Computed values

PBEsol run on Ag4CaBaS4 (space group C2/m, no. 12) finished: volume = 21.4 Å³/atom
r2SCAN+SOC run on Ga3Sc2N5 (space group Imm2, no. 44) finished: volume = 12.5 Å³/atom
PBEsol run on Sr6S5Se (space group C2/m), +2.25% biaxial strain in the (001) plane finished: volume = 27.8 Å³/atom
rVV10 run on TlOsOCl4 (space group C2/m, no. 12) finished: volume = 22.3 Å³/atom